Within PBEsol, Mo6Nb2W in C2/m is found to have an elastic Debye temperature θD of 430.7 K. Within PBEsol, Hf2N3Ti2 in C2/m is found to have an elastic Debye temperature θD of 536.6 K. CoFeMo5 in Amm2 was studied in EAM (force field), where its elastic Debye temperature θD equals 431.8 K. Ca6S5Se in C2/m was studied in PET-OMat-S (machine-learned potential), where its elastic Debye temperature θD equals 418.9 K. Nb3CN2 in P21 was studied in PBEsol (remark: doubtful: it relaxed to a cell whose proportions differ from the given one's by over 8%), where its elastic Debye temperature θD equals 720.8 K. AlCuHg2Se4 in Pmn21 was studied in PET-OMat-S (machine-learned potential), where its elastic Debye temperature θD equals 191.5 K. Ca3P4Pd4Sr in Pmm2 was studied in MACE-MPA-0 (machine-learned potential), where its elastic Debye temperature θD equals 311.6 K. Al3AsPSb in C2221 was studied in MACE-MPA-0 (machine-learned potential), where its elastic Debye temperature θD equals 366.3 K. Within PET-MAD-S 1.6 (machine-learned potential), Cu4S6SnZr in Cm is found to have an elastic Debye temperature θD of 259.1 K. BaSiTe3 in P-1 was studied in PBEsol, where its elastic Debye temperature θD equals 134.9 K. Ag2Ta3 in Fmmm was studied in r2SCAN, where its elastic Debye temperature θD equals 281.0 K. AgCd2Pd5 in I4/mmm was studied in SevenNet-l3i5 (machine-learned potential), where its elastic Debye temperature θD equals 245.4 K. Within PET-OMat-S (machine-learned potential), LiAgHgBr4 in I-4 is found to have an elastic Debye temperature θD of 100.0 K. Within HSE06, InMgSc2 in C2/m is found to have an elastic Debye temperature θD of 378.3 K. Within PBEsol, Mg3BN3 in P63/m is found to have an elastic Debye temperature θD of 850.9 K. Within MACE-MPA-0 (machine-learned potential), ZnPbSe2 in P4/mmm is found to have an elastic Debye temperature θD of 211.0 K.